First-principles data

| crystal | case | functional | remark | total aluminum spin population [electrons] | total arsenic spin population [electrons] | total nitrogen spin population [electrons] |
|---|---|---|---|---|---|---|
| AlN | As atom occupying an Al lattice site (As(Al)), charge +1, spin 1/2, about Cs symmetry | r2SCAN on HSE06 geometries | this charge is never the stable one | 0.07 | 0.21 | 0.72 |